1. N3≡Si• + SH near the polar-face Si3N4/GaN interface, 1.0 Å into amorphous Si3N4 from interface 2 (N face, (000-1), of GaN): HISS (remark: one site in one model; a lower structure may be missing; the passivant also bonds to other atoms; the passivant doesn't stay bonded at the defect; the defect moves or rebonds away from this site; the same calculation in HSE06 missed its lab check) +4/+2 CTL relative to the GaN VBM 1.20 eV
2. bare InP(110), band of the antisymmetric C-H stretch of CH3 bonded to N (the lower in wavenumber of 2 such; one mode per cell) at the reacting site after the step SiMe3(NMe2) → SiMe3* + NMe2*, 1.5 nm² surface cell: r2SCAN+rVV10 (remark: the product may have lower forms) harmonic vibrational frequency 2933 cm^-1, Morse estimate of the anharmonic vibrational wave number 2801 cm^-1, vibrational wavenumber in the harmonic approximation with hydrogen exchanged for deuterium 2168 cm^-1
3. SnSe2 monolayer supported on a polar α-In2Se3-like Al2Se3 monolayer, 1×1 on 1×1 supercell, polar layer strained to match, on reversing its polarization from pointing away from SnSe2 to pointing toward it: optB86b-vdW (remark: not checked against measurements; rough, as the gap is nearly or fully closed) ESP step change (top-side vacuum minus bottom-side vacuum) 3.127 V, change in valence band offset (SnSe2 VBM minus polar-layer VBM) -1.439 eV, Δ[E_CBM(SnSe2) − E_CBM(polar layer)] -1.582 eV, change in the average electrostatic potential at the SnSe2 atoms relative to that at the polar-layer atoms 1.438 V
4. hydroxylated wurtzite ZnO(0001) (5.6 bridging OH/nm²), surface Zn atom (bonded to 4 O; 1.3 Å below the adsorbate-free surface's top heavy atom; one of 2 alike) beside intact adsorbed H2O2, areal coverage of 0.92 per square nanometer: PBEsol ΔSCF on r2SCAN+rVV10 geometries (remark: the slab has an unscreened polarization field; the slab's own field lowers the top's lines by roughly 0.2 eV against the substrate's; its calibration, in a metal, may not carry over; at best metastable, as a reacted form is lower; a bond of the surface opens) Zn 2p3/2 BE (vs. E_vac of the adsorbate-free surface, one-point calibration to experiment) 1024.63 eV